Calculated properties

When a neutral silver-site vacancy in orthorhombic AgSn5 (Fmmm) (24-site supercell, μ_Ag at the Ag-rich limit) is calculated with BEEF-vdW (remark: doubtful: it includes the strain energy of another functional's geometry), the defect formation energy is -0.28 eV. We ran HSE06 on substitutional ruthenium on the iridium site (site 2 of 3) in orthorhombic La2Ir5B4 (Fmmm) (1 out of 15) (remark: doubtful: it includes the strain energy of another functional's geometry) and found that its substitutional energy is -0.09 eV. We ran HSE06 on the (100) surface of LaRuNiAs2 (P4/nmm) (4.2 Å film) and found that its work function is 4.12 eV. When a (001)-oriented wolframite-type GaTaO4 surface (9.9-Å-thick slab) is calculated with LDA (remark: doubtful: it includes the strain energy of another functional's geometry), the surface energy γ is 1.81 J/m^2. When the (100) surface of Cd3Hg2S3Se2 (C2) (4.7 Å film) is calculated with HSE06, the calculated Eg is 2.88 eV. When substitutional antimony on the tin site (site 2 of 2) in monoclinic ZrTaSn2S8 (P2/m) (1 out of 4) is calculated with MGGAC, the DOS near EF (about ±0.4 eV) is 0.316 states/eV per atom. When substitutional iridium on the magnesium site in wolframite-type MgMoO4 (1 out of 4) is calculated with PBEsol (remark: doubtful: the moment doesn't fit the electron count, so bands are partly filled on this k-mesh), the net spin magnetisation per cell is 0.780 μ_B and the max. atomic spin moment ms is 0.106 μ_B. When rhombohedral Mn2Fe2Co (R3m) is calculated with HISS, the DOS near EF (about ±0.2 eV) is 0.804 states/eV per atom.